At the DFT-PBE level, ordered CdSe₀.₅Te₀.₅ (R3m) ((0001) plane strained biaxially by +1%) shows an energy relative to the unstrained cell of 1.430 meV/atom and a mean in-plane stress, positive in tension of 0.686 GPa.